Relaxed structures from a DFT study of these cases, among others:
- the reaction 1/2 Br2(g) → Br(surface) on initially bare Cu(110), after adsorbing 1.4 Br per nm²
- the reaction Br(g) → Br(surface) on initially bare Cu(110), after adsorbing 1.4 Br per nm²
- the reaction HBr(g) → Br(surface) + 1/2 H2(g) on initially bare Cu(110), after adsorbing 1.4 Br per nm²
- the removal of one surface atom as Cu(g) on initially bare Cu(110), after adsorbing 1.4 Br per nm²
- the removal of one surface atom as CuBr(g) on initially bare Cu(110), after adsorbing 1.4 Br per nm²
- the removal of one surface atom as Cu(g) on bare Cu(110)
- the reaction 1/2 Br2(g) → Br(surface) on initially bare Cu(110), after adsorbing 2.8 Br per nm²
- the reaction Br(g) → Br(surface) on initially bare Cu(110), after adsorbing 2.8 Br per nm²

They can include metastable forms and reference structures, such as a clean host or a free molecule. Learned potentials proposed many of the starting structures, and made any amorphous part.

The starting surface (Cu64), relaxed in r2SCAN+rVV10 with the first 24 atoms held:
64
Lattice="10.07 0 0 0 7.1206 0 0 0 28" pbc="T T F"
Cu 1.259 1.78 2
Cu 3.776 1.78 2
Cu 6.294 1.78 2
Cu 8.811 1.78 2
Cu 1.259 5.34 2
Cu 3.776 5.34 2
Cu 6.294 5.34 2
Cu 8.811 5.34 2
Cu 0 0 3.259
Cu 2.518 0 3.259
Cu 5.035 0 3.259
Cu 7.552 0 3.259
Cu 0 3.56 3.259
Cu 2.518 3.56 3.259
Cu 5.035 3.56 3.259
Cu 7.552 3.56 3.259
Cu 1.259 1.78 4.517
Cu 3.776 1.78 4.517
Cu 6.294 1.78 4.517
Cu 8.811 1.78 4.517
Cu 1.259 5.34 4.517
Cu 3.776 5.34 4.517
Cu 6.294 5.34 4.517
Cu 8.811 5.34 4.517
Cu -0.001 0 5.772
Cu 2.516 0 5.772
Cu 5.034 0 5.771
Cu 7.552 0 5.771
Cu -0.001 3.56 5.772
Cu 2.517 3.559 5.772
Cu 5.034 3.56 5.772
Cu 7.552 3.56 5.772
Cu 1.257 1.779 7.039
Cu 3.775 1.779 7.038
Cu 6.292 1.781 7.038
Cu 8.809 1.78 7.038
Cu 1.257 5.341 7.037
Cu 3.774 5.341 7.037
Cu 6.292 5.339 7.037
Cu 8.81 5.341 7.036
Cu 2.515 0 8.276
Cu 2.515 3.56 8.275
Cu 5.033 3.561 8.275
Cu 7.55 3.562 8.275
Cu 10.068 3.562 8.276
Cu 5.034 7.12 8.276
Cu 7.551 7.119 8.275
Cu 10.068 7.119 8.276
Cu 1.257 1.78 9.59
Cu 3.774 1.78 9.589
Cu 6.292 1.78 9.586
Cu 8.811 1.78 9.589
Cu 1.258 5.34 9.59
Cu 3.776 5.34 9.591
Cu 6.293 5.34 9.593
Cu 8.809 5.34 9.591
Cu 2.517 -0.001 10.726
Cu 5.034 0.002 10.725
Cu 7.551 0.003 10.725
Cu -0.001 3.56 10.726
Cu 2.517 3.56 10.725
Cu 5.035 3.557 10.725
Cu 7.552 3.557 10.725
Cu -0.001 7.12 10.726

The surface at one coverage (BrCu64), relaxed in r2SCAN+rVV10 with the first 24 atoms held:
65
Lattice="10.07 0 0 0 7.1206 0 0 0 28" pbc="T T F"
Cu 1.259 1.78 2
Cu 3.776 1.78 2
Cu 6.294 1.78 2
Cu 8.811 1.78 2
Cu 1.259 5.34 2
Cu 3.776 5.34 2
Cu 6.294 5.34 2
Cu 8.811 5.34 2
Cu 0 0 3.259
Cu 2.518 0 3.259
Cu 5.035 0 3.259
Cu 7.552 0 3.259
Cu 0 3.56 3.259
Cu 2.518 3.56 3.259
Cu 5.035 3.56 3.259
Cu 7.552 3.56 3.259
Cu 1.259 1.78 4.517
Cu 3.776 1.78 4.517
Cu 6.294 1.78 4.517
Cu 8.811 1.78 4.517
Cu 1.259 5.34 4.517
Cu 3.776 5.34 4.517
Cu 6.294 5.34 4.517
Cu 8.811 5.34 4.517
Cu 0.003 0 5.771
Cu 2.517 0 5.78
Cu 5.035 0 5.78
Cu 7.549 0 5.771
Cu 2.52 3.56 5.774
Cu 5.032 3.56 5.774
Cu 7.553 3.56 5.766
Cu 10.069 3.56 5.766
Cu 1.258 1.777 7.028
Cu 3.775 1.772 7.032
Cu 6.293 1.777 7.028
Cu 8.81 1.781 7.031
Cu 1.258 5.343 7.028
Cu 3.775 5.349 7.032
Cu 6.293 5.344 7.028
Cu 8.81 5.34 7.031
Cu 2.513 0 8.311
Cu 5.037 0 8.312
Cu 7.553 0 8.269
Cu 10.067 0 8.269
Cu -0.001 3.56 8.262
Cu 2.512 3.56 8.268
Cu 5.038 3.56 8.268
Cu 7.551 3.56 8.262
Cu 1.253 1.772 9.574
Cu 3.774 1.782 9.553
Cu 6.295 1.772 9.574
Cu 8.809 1.786 9.573
Cu 1.253 5.348 9.574
Cu 3.774 5.338 9.552
Cu 6.295 5.348 9.574
Cu 8.809 5.334 9.573
Cu 7.563 0 10.709
Cu 10.054 0 10.709
Cu -0.001 3.56 10.709
Cu 2.512 3.56 10.702
Cu 5.035 3.561 10.702
Cu 7.548 3.56 10.709
Cu 2.49 0 10.803
Cu 5.058 -0.001 10.803
Br 3.774 0.004 12.799

The surface at one coverage (Br2Cu64), relaxed in r2SCAN+rVV10 with the first 24 atoms held:
66
Lattice="10.07 0 0 0 7.1206 0 0 0 28" pbc="T T F"
Cu 1.259 1.78 2
Cu 3.776 1.78 2
Cu 6.294 1.78 2
Cu 8.811 1.78 2
Cu 1.259 5.34 2
Cu 3.776 5.34 2
Cu 6.294 5.34 2
Cu 8.811 5.34 2
Cu 0 0 3.259
Cu 2.518 0 3.259
Cu 5.035 0 3.259
Cu 7.552 0 3.259
Cu 0 3.56 3.259
Cu 2.518 3.56 3.259
Cu 5.035 3.56 3.259
Cu 7.552 3.56 3.259
Cu 1.259 1.78 4.517
Cu 3.776 1.78 4.517
Cu 6.294 1.78 4.517
Cu 8.811 1.78 4.517
Cu 1.259 5.34 4.517
Cu 3.776 5.34 4.517
Cu 6.294 5.34 4.517
Cu 8.811 5.34 4.517
Cu 0.004 0 5.769
Cu 2.516 0 5.776
Cu 5.038 0 5.782
Cu 7.546 0 5.775
Cu 2.524 3.56 5.775
Cu 5.032 3.56 5.782
Cu 7.554 3.56 5.776
Cu 10.066 3.56 5.769
Cu 1.26 1.777 7.024
Cu 3.777 1.774 7.026
Cu 6.293 1.785 7.025
Cu 8.809 1.785 7.024
Cu 1.26 5.345 7.024
Cu 3.777 5.345 7.025
Cu 6.293 5.334 7.026
Cu 8.81 5.337 7.024
Cu 2.517 0.001 8.302
Cu 7.557 0 8.268
Cu 10.068 0.001 8.261
Cu 0.001 3.561 8.261
Cu 2.513 3.56 8.267
Cu 5.036 3.559 8.304
Cu 7.553 3.561 8.302
Cu 5.034 7.12 8.304
Cu 3.774 1.792 9.542
Cu 6.297 1.772 9.543
Cu 3.773 5.332 9.542
Cu 6.295 5.353 9.542
Cu 1.256 1.77 9.561
Cu 8.814 1.794 9.563
Cu 8.813 5.33 9.561
Cu 1.256 5.355 9.562
Cu 7.566 0.003 10.694
Cu 10.056 0.002 10.697
Cu 0.015 3.563 10.697
Cu 2.504 3.564 10.694
Cu 5.06 0 10.779
Cu 5.01 3.562 10.78
Cu 7.577 3.558 10.789
Cu 2.494 7.117 10.79
Br 3.787 0.11 12.766
Br 6.285 3.659 12.767

The surface at one coverage (Br4Cu64), relaxed in r2SCAN+rVV10 with the first 24 atoms held:
68
Lattice="10.07 0 0 0 7.1206 0 0 0 28" pbc="T T F"
Cu 1.259 1.78 2
Cu 3.776 1.78 2
Cu 6.294 1.78 2
Cu 8.811 1.78 2
Cu 1.259 5.34 2
Cu 3.776 5.34 2
Cu 6.294 5.34 2
Cu 8.811 5.34 2
Cu 0 0 3.259
Cu 2.518 0 3.259
Cu 5.035 0 3.259
Cu 7.552 0 3.259
Cu 0 3.56 3.259
Cu 2.518 3.56 3.259
Cu 5.035 3.56 3.259
Cu 7.552 3.56 3.259
Cu 1.259 1.78 4.517
Cu 3.776 1.78 4.517
Cu 6.294 1.78 4.517
Cu 8.811 1.78 4.517
Cu 1.259 5.34 4.517
Cu 3.776 5.34 4.517
Cu 6.294 5.34 4.517
Cu 8.811 5.34 4.517
Cu 0.007 0 5.779
Cu 2.51 0 5.779
Cu 5.042 0 5.779
Cu 7.545 0 5.779
Cu 2.524 3.56 5.779
Cu 5.027 3.56 5.779
Cu 7.559 3.56 5.779
Cu 10.063 3.56 5.779
Cu 1.258 1.782 7.017
Cu 3.775 1.778 7.017
Cu 6.293 1.782 7.017
Cu 8.81 1.778 7.017
Cu 1.258 5.338 7.017
Cu 3.776 5.343 7.017
Cu 6.293 5.338 7.017
Cu 8.81 5.343 7.017
Cu 2.52 0 8.292
Cu 5.03 0 8.292
Cu 7.555 0 8.292
Cu 10.065 0 8.292
Cu 0.002 3.56 8.293
Cu 2.513 3.56 8.292
Cu 5.037 3.56 8.292
Cu 7.548 3.56 8.292
Cu 1.257 1.756 9.523
Cu 3.775 1.805 9.523
Cu 6.292 1.757 9.523
Cu 8.809 1.804 9.523
Cu 3.775 5.317 9.523
Cu 8.809 5.317 9.523
Cu 1.257 5.365 9.523
Cu 6.292 5.365 9.523
Cu 0.006 0.001 10.759
Cu 2.507 0 10.759
Cu 5.04 0.001 10.758
Cu 7.543 0 10.759
Cu 2.523 3.56 10.759
Cu 5.025 3.56 10.759
Cu 7.558 3.56 10.759
Cu 10.06 3.56 10.759
Br 3.774 0.011 12.738
Br 8.809 0.01 12.738
Br 1.257 3.571 12.738
Br 6.292 3.571 12.738

The surface at one coverage (Br4Cu64), relaxed in r2SCAN+rVV10 with the first 24 atoms held:
68
Lattice="10.07 0 0 0 7.1206 0 0 0 28" pbc="T T F"
Cu 1.259 1.78 2
Cu 3.776 1.78 2
Cu 6.294 1.78 2
Cu 8.811 1.78 2
Cu 1.259 5.34 2
Cu 3.776 5.34 2
Cu 6.294 5.34 2
Cu 8.811 5.34 2
Cu 0 0 3.259
Cu 2.518 0 3.259
Cu 5.035 0 3.259
Cu 7.552 0 3.259
Cu 0 3.56 3.259
Cu 2.518 3.56 3.259
Cu 5.035 3.56 3.259
Cu 7.552 3.56 3.259
Cu 1.259 1.78 4.517
Cu 3.776 1.78 4.517
Cu 6.294 1.78 4.517
Cu 8.811 1.78 4.517
Cu 1.259 5.34 4.517
Cu 3.776 5.34 4.517
Cu 6.294 5.34 4.517
Cu 8.811 5.34 4.517
Cu 0.006 0 5.78
Cu 2.511 0 5.78
Cu 5.042 0 5.78
Cu 7.546 0 5.78
Cu 2.524 3.56 5.78
Cu 5.028 3.56 5.78
Cu 7.559 3.56 5.78
Cu 10.063 3.56 5.78
Cu 1.259 1.783 7.021
Cu 3.776 1.778 7.017
Cu 6.294 1.783 7.021
Cu 8.811 1.778 7.017
Cu 1.259 5.339 7.017
Cu 3.776 5.343 7.021
Cu 6.294 5.339 7.017
Cu 8.811 5.343 7.021
Cu 2.521 0 8.296
Cu 5.032 0 8.296
Cu 7.556 0 8.296
Cu 10.067 0 8.296
Cu 0.004 3.56 8.296
Cu 2.514 3.56 8.296
Cu 5.038 3.56 8.296
Cu 7.549 3.56 8.296
Cu 1.258 1.752 9.528
Cu 3.776 1.799 9.525
Cu 6.294 1.751 9.529
Cu 8.811 1.799 9.525
Cu 3.776 5.312 9.529
Cu 8.811 5.312 9.528
Cu 1.259 5.359 9.524
Cu 6.294 5.359 9.525
Cu 5.042 -0.001 10.764
Cu 2.524 3.56 10.764
Cu 5.029 3.559 10.763
Cu 7.56 3.559 10.762
Cu 10.063 3.56 10.762
Cu 0.007 7.119 10.762
Cu 2.511 7.12 10.762
Cu 7.546 7.119 10.763
Br 1.258 3.34 12.732
Br 6.297 3.338 12.732
Br 3.776 6.903 12.732
Br 8.814 6.899 12.732

The surface at one coverage (Br6Cu64), relaxed in r2SCAN+rVV10 with the first 24 atoms held:
70
Lattice="10.07 0 0 0 7.1206 0 0 0 28" pbc="T T F"
Cu 1.259 1.78 2
Cu 3.776 1.78 2
Cu 6.294 1.78 2
Cu 8.811 1.78 2
Cu 1.259 5.34 2
Cu 3.776 5.34 2
Cu 6.294 5.34 2
Cu 8.811 5.34 2
Cu 0 0 3.259
Cu 2.518 0 3.259
Cu 5.035 0 3.259
Cu 7.552 0 3.259
Cu 0 3.56 3.259
Cu 2.518 3.56 3.259
Cu 5.035 3.56 3.259
Cu 7.552 3.56 3.259
Cu 1.259 1.78 4.517
Cu 3.776 1.78 4.517
Cu 6.294 1.78 4.517
Cu 8.811 1.78 4.517
Cu 1.259 5.34 4.517
Cu 3.776 5.34 4.517
Cu 6.294 5.34 4.517
Cu 8.811 5.34 4.517
Cu 0 0.002 5.778
Cu 2.517 0 5.773
Cu 7.552 0 5.773
Cu 0 3.558 5.778
Cu 2.517 3.56 5.773
Cu 5.035 3.562 5.778
Cu 7.552 3.56 5.773
Cu 5.035 7.119 5.778
Cu 1.26 1.78 7.019
Cu 3.78 1.78 7.013
Cu 6.29 1.78 7.014
Cu 8.807 1.78 7.018
Cu 1.254 5.34 7.014
Cu 3.772 5.34 7.017
Cu 6.295 5.34 7.018
Cu 8.815 5.34 7.013
Cu 2.516 0.002 8.284
Cu 10.068 0.017 8.301
Cu 10.069 3.543 8.301
Cu 2.516 3.557 8.285
Cu 5.033 3.576 8.3
Cu 7.551 3.562 8.285
Cu 5.033 7.104 8.3
Cu 7.551 7.119 8.284
Cu 1.255 1.78 9.544
Cu 3.782 1.779 9.495
Cu 6.285 1.78 9.489
Cu 8.809 1.78 9.538
Cu 1.25 5.34 9.488
Cu 3.774 5.34 9.536
Cu 6.29 5.34 9.541
Cu 8.818 5.341 9.494
Cu 5.031 0.029 10.82
Cu 7.554 0.003 10.778
Cu 5.029 3.53 10.818
Cu 2.517 3.564 10.779
Cu 7.551 3.559 10.779
Cu 10.064 3.593 10.819
Cu 2.519 7.116 10.778
Cu 10.066 7.088 10.82
Br 1.584 1.778 12.267
Br 8.322 1.782 12.311
Br 3.287 5.34 12.313
Br 6.618 5.344 12.268
Br 4.95 1.781 12.491
Br 9.986 5.34 12.493

The surface at one coverage (Br8Cu64, net moment 0.3 μB), relaxed in r2SCAN+rVV10 with the first 24 atoms held:
72
Lattice="10.07 0 0 0 7.1206 0 0 0 28" pbc="T T F"
Cu 1.259 1.78 2
Cu 3.776 1.78 2
Cu 6.294 1.78 2
Cu 8.811 1.78 2
Cu 1.259 5.34 2
Cu 3.776 5.34 2
Cu 6.294 5.34 2
Cu 8.811 5.34 2
Cu 0 0 3.259
Cu 2.518 0 3.259
Cu 5.035 0 3.259
Cu 7.552 0 3.259
Cu 0 3.56 3.259
Cu 2.518 3.56 3.259
Cu 5.035 3.56 3.259
Cu 7.552 3.56 3.259
Cu 1.259 1.78 4.517
Cu 3.776 1.78 4.517
Cu 6.294 1.78 4.517
Cu 8.811 1.78 4.517
Cu 1.259 5.34 4.517
Cu 3.776 5.34 4.517
Cu 6.294 5.34 4.517
Cu 8.811 5.34 4.517
Cu 2.519 0 5.772
Cu 5.036 0 5.776
Cu 7.549 0 5.765
Cu 10.065 0 5.762
Cu 2.516 3.56 5.781
Cu 5.045 3.56 5.774
Cu 7.552 3.56 5.781
Cu 10.066 3.56 5.777
Cu 1.26 1.782 7.02
Cu 3.776 1.78 7.009
Cu 8.807 1.779 7.032
Cu 1.26 5.339 7.02
Cu 3.776 5.341 7.009
Cu 8.807 5.342 7.032
Cu 6.296 1.794 7.051
Cu 6.296 5.327 7.051
Cu 0.02 0 8.247
Cu 2.526 0 8.294
Cu 5.034 0 8.287
Cu 7.527 0 8.264
Cu 2.525 3.56 8.303
Cu 5.013 3.56 8.294
Cu 7.566 3.56 8.346
Cu 10.068 3.56 8.295
Cu 1.263 1.781 9.505
Cu 3.766 1.766 9.534
Cu 6.298 1.781 9.542
Cu 8.803 1.752 9.535
Cu 1.263 5.34 9.505
Cu 6.298 5.339 9.542
Cu 3.766 5.354 9.535
Cu 8.802 5.368 9.535
Cu 10.053 3.56 10.718
Cu 2.487 0 10.806
Cu 5.045 0 10.775
Cu 2.472 3.56 10.799
Cu 4.975 3.56 10.789
Cu 7.586 3.56 10.889
Br 9.304 0 11.15
Br 6.08 1.767 12.149
Br 6.08 5.354 12.149
Br 2.407 1.76 12.486
Br 2.407 5.362 12.486
Br 9.172 3.561 12.898
Cu 0.75 1.893 14.354
Cu 0.755 5.236 14.357
Br 9.535 0.002 14.697
Br 1.684 3.562 15.665

The surface at one coverage (Br12Cu64, net moment 1.1 μB), relaxed in r2SCAN+rVV10 with the first 24 atoms held:
76
Lattice="10.07 0 0 0 7.1206 0 0 0 28" pbc="T T F"
Cu 1.259 1.78 2
Cu 3.776 1.78 2
Cu 6.294 1.78 2
Cu 8.811 1.78 2
Cu 1.259 5.34 2
Cu 3.776 5.34 2
Cu 6.294 5.34 2
Cu 8.811 5.34 2
Cu 0 0 3.259
Cu 2.518 0 3.259
Cu 5.035 0 3.259
Cu 7.552 0 3.259
Cu 0 3.56 3.259
Cu 2.518 3.56 3.259
Cu 5.035 3.56 3.259
Cu 7.552 3.56 3.259
Cu 1.259 1.78 4.517
Cu 3.776 1.78 4.517
Cu 6.294 1.78 4.517
Cu 8.811 1.78 4.517
Cu 1.259 5.34 4.517
Cu 3.776 5.34 4.517
Cu 6.294 5.34 4.517
Cu 8.811 5.34 4.517
Cu 2.512 0 5.763
Cu 5.046 0 5.773
Cu 7.548 0 5.778
Cu 10.069 0 5.774
Cu 2.512 3.56 5.763
Cu 5.046 3.56 5.773
Cu 7.547 3.56 5.778
Cu 10.069 3.56 5.774
Cu 1.255 1.78 7.02
Cu 3.78 1.781 7.008
Cu 8.807 1.78 7.036
Cu 1.254 5.341 7.019
Cu 3.781 5.341 7.007
Cu 8.807 5.34 7.035
Cu 6.299 1.775 7.113
Cu 6.299 5.336 7.114
Cu 0.005 0.003 8.296
Cu 2.507 0.003 8.267
Cu 0.005 3.562 8.297
Cu 2.506 3.563 8.268
Cu 5.062 3.554 8.299
Cu 7.53 3.552 8.32
Cu 5.062 7.115 8.3
Cu 7.531 7.114 8.321
Cu 3.773 1.783 9.426
Cu 3.776 5.342 9.425
Cu 8.807 1.782 9.48
Cu 8.806 5.34 9.476
Cu 1.259 1.789 9.559
Cu 1.26 5.35 9.554
Cu 6.296 1.765 9.722
Cu 6.296 5.324 9.723
Cu 2.607 0.004 10.786
Cu 10.034 0.003 10.84
Cu 2.604 3.575 10.789
Cu 10.039 3.571 10.843
Br 4.558 1.673 11.619
Br 4.557 5.234 11.622
Br 8.148 1.674 11.739
Br 8.155 5.233 11.736
Br 1.351 3.385 12.797
Br 1.346 6.964 12.791
Br 5.833 3.475 14.59
Br 5.836 7.069 14.584
Cu 7.419 1.714 14.904
Cu 7.364 5.273 14.965
Cu 1.287 3.704 15.402
Cu 1.284 6.857 15.417
Br 8.994 3.527 15.538
Br 8.992 7.027 15.548
Br 2.906 5.28 15.825
Br 2.18 1.721 16.282
